When tetragonal intermetallic Ta2Pd [I4/mmm] is calculated with BEEF-vdW, the mean density of states in a window of roughly ±0.2 eV centred on EF is 0.938 states/eV per atom and the mean Fermi velocity ⟨vF⟩ is 3.770 10⁵ m/s.

We ran AM05 on V3Zn [Pm-3n] and found that its mean density of states in a window of roughly ±0.2 eV centred on EF is 1.853 states/eV per atom.

When orthorhombic intermetallic TiNbRh4Al2 [Pmm2] is calculated with r²SCAN (remark: doubtful: the average over energy may be far from the value at the Fermi level itself, and can even change the other way), the mean density of states in a window of roughly ±0.2 eV centred on EF is 0.666 states/eV per atom.

When orthorhombic intermetallic NbNi2 [Cmcm] is calculated with vdW-DF-C09, the mean density of states in a window of roughly ±0.2 eV centred on EF is 0.688 states/eV per atom.